DFT results

formula, system, functional, remark, O 1s XPS peak position on a binding-energy scale zeroed at the adsorbate-free surface's vacuum level and calibrated with one measured line [eV], O 1s CLS relative to the substrate component [eV]
α-cristobalite SiO2(101) with 4.9 single silanols per nm², "surface O atom (bonded to H and Si, and to Al of the adsorbate; level with the adsorbate-free surface's top heavy atom) beside the adsorbed product of the step O-AlCl2* + NH3 → O-AlCl(NH2)* + HCl (earlier: AlCl3 monomer binds at O-H and loses Cl as HCl), coverage 0.61 per nm²", HSE06 ΔSCF on r²SCAN+rVV10 geometries, "its lab check passed, but had no case like this; the product may have lower forms", 540.44, 2.49